Formula  Method  Result
perovskite yttrium scandate (110) with a hexagonal Nb2AlC(0001) overlayer  r2SCAN+rVV10  shortest nearest-neighbour distance across the interface 1.79 Å; interface dipole 1.94 eV
AlxGa1−xN (x = 0.625)/AlxGa1−xN (x = 0.375) heterojunction on GaN(0001)  HSE06+SOC  CBO (Al0.375Ga0.625N − Al0.625Ga0.375N) -0.325 eV; calculated Eg(Al0.625Ga0.375N) 4.31 eV; calculated Eg(Al0.375Ga0.625N) 3.88 eV